DFT results

[PET-OMat-S (machine-learned potential)] monoclinic TiV₃Mn₄ in #12: volume = 12 Å³ per atom
[MS-B86bl] trigonal Pb₃Si₄C₅ in #156 (remark: doubtful: it includes the strain energy of another functional's geometry): formation energy = 1.1 eV per atom